We ran PBEsol on HSE06 geometries on a silicon dopant on a zirconium site (Si(Zr)) in monoclinic ZrO2 in P21/c (charge -1, spin 1/2, about C1 symmetry, nucleus: O with 3 Zr at 2.08 to 2.14 Å, 2.83 Å from the atom with the most spin) and found that its isotropic hyperfine interaction with the oxygen-17 nucleus is -36.3 MHz, its anisotropic ¹⁷O hyperfine coupling constant b (A∥ = a + 2b) is -3.56 MHz, its ¹⁷O NQCC is 0.69 MHz and its Voronoi spin population of the atom is 0.046 electrons.

We ran DD-PBE0 on HSE06 geometries on a nitrogen dopant on an oxygen site (N(O)) in sapphire (Al2O3) (charge +2, spin 1/2, about C1 symmetry, nucleus: O with 1 N at 1.44 Å and 3 Al at 1.86 to 2.15 Å, 1.44 Å from the atom with the most spin) and found that its isotropic hyperfine interaction with the oxygen-17 nucleus is -7.30 MHz, its anisotropic ¹⁷O hyperfine coupling constant b (A∥ = a + 2b) is -13.7 MHz, its ¹⁷O NQCC is -13.5 MHz and its Voronoi spin population of the atom is 0.057 electrons.

We ran r²SCAN on HSE06 geometries on the complex formed by a tin dopant on an indium site and an indium vacancy (Sn(In)–V(In)) in Ga1 In1 O4 Zn1 in P2/m (Ga and Zn ordered in rows, charge -1, spin 1/2, on the In site with 6 O at a mean 2.19 Å and the In site with 6 O at a mean 2.19 Å, about C1 symmetry, nucleus: O with 1 Zn at 2.02 Å and 2 In at 2.23 Å, with the most spin) (remark: in a test radical the isotropic part was over 25% off the all-electron value) and found that its isotropic hyperfine interaction with the oxygen-17 nucleus is -93.3 MHz and its anisotropic ¹⁷O hyperfine coupling constant b (A∥ = a + 2b) is -117 MHz.

When a vacancy of Mg next to interstitial H in MgO in Fm-3m (charge 0, spin 1/2, about C4v symmetry, nucleus: O with 5 Mg at 2.02 to 2.06 Å, 3.05 Å from the atom with the most spin, mean of 4 alike) is calculated with HSE06 (remark: HSE06, which gave the structure, may spread the hole too far), the isotropic hyperfine interaction with the oxygen-17 nucleus is -2.64 MHz, the anisotropic ¹⁷O hyperfine coupling constant b (A∥ = a + 2b) is -4.80 MHz, the ¹⁷O NQCC is 0.80 MHz, the EFG asymmetry parameter η is 0.77, the Voronoi spin population of the atom is 0.027 electrons and the s contribution to the site's PAW-sphere spin magnetisation is 0.001 electrons.

We ran r²SCAN on HSE06 geometries on B on Si's site next to P on Si's site in alpha-quartz SiO2 in P3221 (charge +1, spin 1/2, about C1 symmetry, nucleus: O with 1 B at 1.47 Å and 1 Si at 1.67 Å, with the most spin) (remark: in a test radical the isotropic part was over 25% off the all-electron value) and found that its isotropic hyperfine interaction with the oxygen-17 nucleus is -59.3 MHz and its anisotropic ¹⁷O hyperfine coupling constant b (A∥ = a + 2b) is -70.4 MHz.

We ran PBEsol on HSE06 geometries on an oxygen–zinc divacancy (V(O)–V(Zn)) in O1 Zn1 (charge +1, spin 1/2, about C1 symmetry, nucleus: O with 3 Zn at 1.88 to 1.90 Å, 3.48 Å from the atom with the most spin) and found that its isotropic hyperfine interaction with the oxygen-17 nucleus is -2.50 MHz, its anisotropic ¹⁷O hyperfine coupling constant b (A∥ = a + 2b) is -6.07 MHz, its ¹⁷O NQCC is 3.59 MHz and its Voronoi spin population of the atom is 0.039 electrons.

We ran r²SCAN on HSE06 geometries on As on O's site in monoclinic HfO2 in P21/c (charge 0, spin 1/2, on the O site with 3 Hf at a mean 2.08 Å, about C1 symmetry, nucleus: O with 4 Hf at 2.16 to 2.24 Å, 2.79 Å from the atom with the most spin) (remark: this charge is never the stable one; in a test radical the isotropic part was over 25% off the all-electron value) and found that its isotropic hyperfine interaction with the oxygen-17 nucleus is -46.2 MHz and its anisotropic ¹⁷O hyperfine coupling constant b (A∥ = a + 2b) is -10.5 MHz.

When the complex formed by a nitrogen-on-oxygen antisite defect and the hydrogen interstitial (N(O)–H(i)) in sinoite (Si2N2O) (charge -1, spin 1/2, about Cs symmetry, nucleus: O with 2 Si at 1.62 Å, 3.44 Å from the atom with the most spin) is calculated with r²SCAN on HSE06 geometries (remark: this charge is never the stable one; in a test radical the isotropic part was over 25% off the all-electron value), the isotropic hyperfine interaction with the oxygen-17 nucleus is -28.5 MHz and the anisotropic ¹⁷O hyperfine coupling constant b (A∥ = a + 2b) is -4.18 MHz.

When an aluminum dopant on a lanthanum site (Al(La)) in A-type La2O3 (charge +1, spin 1/2, about Cs symmetry, nucleus: O with 1 Al at 1.80 Å and 3 La at 2.53 to 2.72 Å, 3.01 Å from the atom with the most spin, mean of 2 alike) is calculated with r²SCAN on HSE06 geometries (remark: in a test radical the isotropic part was over 25% off the all-electron value), the isotropic hyperfine interaction with the oxygen-17 nucleus is -6.88 MHz and the anisotropic ¹⁷O hyperfine coupling constant b (A∥ = a + 2b) is -8.40 MHz.

When the complex formed by a strontium vacancy and the hydrogen interstitial (V(Sr)–H(i)) in antiferrodistortive SrTiO3 (charge 0, spin 1/2, about C1 symmetry, nucleus: O with 2 Ti at 1.88 to 2.09 Å and 2 Sr at 2.67 to 2.68 Å, 2.66 Å from the atom with the most spin) is calculated with PBEsol on HSE06 geometries (remark: this charge is never the stable one; some of the distortion may be the host's own), the isotropic hyperfine interaction with the oxygen-17 nucleus is -5.31 MHz, the anisotropic ¹⁷O hyperfine coupling constant b (A∥ = a + 2b) is -13.1 MHz, the ¹⁷O NQCC is -1.45 MHz and the Voronoi spin population of the atom is 0.085 electrons.

We ran DD-PBE0 on HSE06 geometries on a copper dopant on a hafnium site (Cu(Hf)) in ordered Hf0.5Zr0.5O2 in Pc (polar orthorhombic phase, Hf and Zr in alternate (001) planes, charge -1, spin 1, about C1 symmetry, nucleus: O with 1 Cu at 1.93 Å and 2 Zr at 2.04 to 2.16 Å, 1.93 Å from the atom with the most spin) and found that its isotropic hyperfine interaction with the oxygen-17 nucleus is -28.7 MHz, its anisotropic ¹⁷O hyperfine coupling constant b (A∥ = a + 2b) is -22.2 MHz, its ¹⁷O NQCC is -6.43 MHz and its Voronoi spin population of the atom is 0.264 electrons.

We ran DD-PBE0 on HSE06 geometries on a boron dopant on a silicon site (B(Si)) in Hf1 O4 Si1 in I41/amd (charge +1, spin 1, about C2v symmetry, nucleus: O with 1 B at 1.55 Å and 2 Hf at 2.32 to 2.46 Å, with the most spin, mean of 2 alike) (remark: a lower, rearranged state exists) and found that its isotropic hyperfine interaction with the oxygen-17 nucleus is -27.1 MHz, its anisotropic ¹⁷O hyperfine coupling constant b (A∥ = a + 2b) is -64.8 MHz, its ¹⁷O NQCC is -13.5 MHz and its Voronoi spin population of the atom is 0.858 electrons.

When an oxygen divacancy (V(O)–V(O)) in cubic Y2O3 (charge +1, spin 1/2, about C2 symmetry, nucleus: O with 4 Y at 2.24 to 2.32 Å, 4.5 Å from the atom with the most spin, mean of 2 alike) is calculated with r²SCAN on HSE06 geometries (remark: in a test radical the isotropic part was over 25% off the all-electron value), the isotropic hyperfine interaction with the oxygen-17 nucleus is -8.05 MHz and the anisotropic ¹⁷O hyperfine coupling constant b (A∥ = a + 2b) is -1.95 MHz.

We ran DD-PBE0 on HSE06 geometries on an oxygen vacancy (V(O)) in rutile TiO2 (charge +1, spin 1/2, about Cs symmetry, nucleus: O with 3 Ti at 1.87 to 2.05 Å, 2.05 Å from the atom with the most spin) (remark: the defect's images may have set the spin's place; its structure isn't quite that of the measured centre) and found that its isotropic hyperfine interaction with the oxygen-17 nucleus is 4.56 MHz, its anisotropic ¹⁷O hyperfine coupling constant b (A∥ = a + 2b) is -1.60 MHz, its ¹⁷O NQCC is 1.68 MHz and its Voronoi spin population of the atom is 0.012 electrons.

We ran r²SCAN on HSE06 geometries on the complex formed by the oxygen interstitial and the oxygen interstitial (O(i)–O(i)) in 4H-SiC (4H polytype, charge +1, spin 1/2, about Cs symmetry, nucleus: O with 1 C at 1.39 Å and 2 Si at 1.70 to 1.71 Å, part of the defect, 1.39 Å from the atom with the most spin) (remark: this charge is never the stable one; in a test radical the isotropic part was over 25% off the all-electron value) and found that its isotropic hyperfine interaction with the oxygen-17 nucleus is -24.3 MHz and its anisotropic ¹⁷O hyperfine coupling constant b (A∥ = a + 2b) is -5.69 MHz.

When S on O's site in bixbyite In2O3 in Ia-3 (charge +1, spin 1/2, about C1 symmetry, nucleus: O with 4 In at 2.23 to 2.34 Å and 1 S at 2.38 Å, 2.38 Å from the atom with the most spin) is calculated with DD-PBE0 on HSE06 geometries (remark: this charge is never the stable one), the isotropic hyperfine interaction with the oxygen-17 nucleus is -92.8 MHz, the anisotropic ¹⁷O hyperfine coupling constant b (A∥ = a + 2b) is -64.3 MHz, the ¹⁷O NQCC is -5.71 MHz and the Voronoi spin population of the atom is 0.397 electrons.